PBE+D3(BJ) predicts that Ga2TeSe [R3m] (remark: doubtful) has a density of 5.317 g/cm³.
PBEsol gives CdMg3SeTe3 [Pmm2] a density of 4.223 g/cm³, a mean distance to the nearest neighbour of 2.689 Å, a lattice constant a of 4.488 Å, a lattice constant b of 8.995 Å, a lattice constant c of 6.304 Å and a mean distance from the Mg site to its 4 nearest neighbours of 2.747 Å.
rVV10 predicts that NbTe [P-3m1] has a density of 7.740 g/cm³, a mean distance to the nearest neighbour of 2.833 Å, a lattice constant a of 3.519 Å, a lattice constant c of 26.47 Å and a mean distance from the Nb site to its first shell of neighbours of 2.862 Å.
Measurements on Ta2O5 (rhombic) find a density of 8.2 g/cm³. LDA gives Ta2O5 [I4/mmm] a density of 5.749 g/cm³, a mean distance to the nearest neighbour of 1.886 Å, a lattice constant a of 5.185 Å, a lattice constant c of 9.495 Å and a shortest distance from Ta to another atom of 1.865 Å.
PBE gives Ba2SbTaO6 [P4/mmm] a density of 7.190 g/cm³, a mean distance to the nearest neighbour of 2.247 Å, a lattice constant a of 4.236 Å, a lattice constant c of 8.666 Å and a mean distance from the Sb site to its 6 nearest neighbours of 2.204 Å.
PBEsol predicts that BaMoSb2 [I4/mmm] has a density of 7.098 g/cm³, a mean distance to the nearest neighbour of 2.978 Å, a lattice constant a of 4.193 Å, a lattice constant c of 25.38 Å and a mean distance from the Mo site to its 8 nearest neighbours of 2.858 Å.
PBEsol gives AgIn2 [P-3m1] a density of 8.562 g/cm³, a mean distance to the nearest neighbour of 2.872 Å, a lattice constant a of 3.359 Å, a lattice constant c of 6.699 Å and a mean distance from the Ag site to its 6 nearest neighbours of 2.872 Å.
PBE predicts that Lu2YAl3O9 [Cmmm] has a density of 7.320 g/cm³, a mean distance to the nearest neighbour of 1.983 Å, a lattice constant a of 5.217 Å, a lattice constant b of 15.65 Å, a lattice constant c of 3.689 Å and a mean distance from the Lu site to its 12 nearest neighbours of 2.602 Å.
PBEsol predicts that LaLi2InO4 [C2/m] (at 10 gigapascals) has a density of 6.100 g/cm³, a mean distance to the nearest neighbour of 2.079 Å and a mean distance from the In site to its 6 nearest neighbours of 2.183 Å.
PBEsol predicts that Y5Bi3 [P6_3/mcm] has a density of 7.963 g/cm³, a mean distance to the nearest neighbour of 3.101 Å, a lattice constant a of 9.047 Å, a lattice constant c of 6.304 Å and a mean distance from the Bi site to its 11 nearest neighbours of 3.328 Å.
In experiments on NiFe (P4/mmm), a = 2.533, c = 3.582 Å (tetrataenite, X-ray diffraction). In experiments on NiFe (tetrataenite, P4/mmm), the density is 8.275 g/cm³ (calculated from cell). PBE gives L10 NiFe (Cmmm symmetry prior to relaxation) a density of 8.413 g/cm³, a mean distance to the nearest neighbour of 2.516 Å, a lattice constant a of 2.516 Å, a lattice constant c of 3.572 Å and a shortest distance from Ni to another atom of 2.516 Å.
PBEsol gives B2 FeRh [Pm-3m] (-1.5% biaxial strain in the (001) plane) a density of 10.22 g/cm³, a mean distance to the nearest neighbour of 2.560 Å, a shortest distance from Rh to its first shell of neighbours of 2.560 Å, a longest distance from Rh to its first shell of neighbours of 2.560 Å and a strain normal to the (001) plane of 2.103 %.
PBEsol gives TiSi2O6 [C2] a density of 2.503 g/cm³, a mean distance to the nearest neighbour of 1.647 Å, a lattice constant a of 9.406 Å, a lattice constant b of 4.963 Å, a lattice constant c of 5.687 Å and a β of the conventional cell of 91.41 °.
PBE predicts that HfNiPb5 [P4/mmm] has a density of 11.56 g/cm³, a mean distance to the nearest neighbour of 3.006 Å, a lattice constant a of 4.704 Å, a lattice constant c of 8.262 Å and a mean distance from the Pb site to its first shell of neighbours of 3.298 Å.
Experiment gives LiCl (rock-salt, Fm-3m) at ambient pressure a density of 2.068 g/cm³ (298 K). r2SCAN+D3(BJ) gives LiCl [Fm-3m] (at 3 GPa) (remark: doubtful) a density of 2.359 g/cm³, a mean distance to the nearest neighbour of 2.462 Å and a mean distance from the Li site to its first shell of neighbours of 2.462 Å.
As measured, Se (phase not stated) has a density of 4.79 g/cm³ (one of several solid forms). r2SCAN+D3(BJ) gives Se [Pm-3m] a density of 5.995 g/cm³, a mean distance to the nearest neighbour of 2.797 Å, a lattice constant a of 2.797 Å and a shortest distance from Se to another atom of 2.797 Å.
PBEsol gives NiV2 [Fm-3m] a density of 6.367 g/cm³, a mean distance to the nearest neighbour of 2.387 Å, a lattice constant a of 5.512 Å and a mean distance from the V site to its 4 nearest neighbours of 2.387 Å.
PBEsol gives YScAl2As4 [R-3m] a density of 5.071 g/cm³, a mean distance to the nearest neighbour of 2.670 Å, a lattice constant a of 3.823 Å, a lattice constant c of 75.69 Å and a mean distance from the As site to its 6 nearest neighbours of 2.715 Å.
LDA gives RbNaPb2Cl6 [P4/mmm] (at 6 gigapascals) a density of 4.425 g/cm³, a mean distance to the nearest neighbour of 2.791 Å, a shortest distance from Cl to its first shell of neighbours of 2.627 Å, a longest distance from Cl to its first shell of neighbours of 2.752 Å and a change in volume of -16.75 %.
rVV10 gives Pb4NF4Cl [Cm] a density of 7.090 g/cm³, a mean distance to the nearest neighbour of 2.333 Å, a lattice constant a of 9.192 Å, a lattice constant b of 8.141 Å, a lattice constant c of 5.981 Å and a β of the conventional cell of 92.92 °.
PBEsol gives Sr6CGeO2 [Imm2] a density of 4.530 g/cm³, a mean distance to the nearest neighbour of 2.595 Å, a lattice constant a of 7.007 Å, a lattice constant b of 9.903 Å, a lattice constant c of 6.786 Å and a mean distance from the C site to its 12 nearest neighbours of 3.446 Å.
PBEsol predicts that YLuO3 [P3m1] has a density of 8.147 g/cm³, a mean distance to the nearest neighbour of 2.223 Å, a lattice constant a of 3.583 Å, a lattice constant c of 5.717 Å and a mean distance from the Y site to its 4 nearest neighbours of 2.220 Å.
PBE predicts that V4C [Pm-3m] has a density of 5.699 g/cm³, a mean distance to the nearest neighbour of 2.153 Å, a lattice constant a of 3.976 Å and a mean distance from the C site to its 6 nearest neighbours of 1.988 Å.
PBEsol predicts that Sr2HfZrO6 [I4/m] has a density of 6.603 g/cm³, a mean distance to the nearest neighbour of 2.176 Å, a lattice constant a of 5.726 Å, a lattice constant c of 8.298 Å and a mean distance from the Zr site to its 6 nearest neighbours of 2.085 Å.